First-principles data

We ran DFT (r2SCAN) on a solute Bi atom at the [001] symmetric tilt CSL boundary Σ17(410) in fcc Cu (one solute per 0.79 nm² of GB, occupying the Cu site that is most compressed) (remark: this method missed its lab check) and found that its segregation energy relative to a substitutional site in bulk Cu (negative = favorable segregation) is 0.19 eV.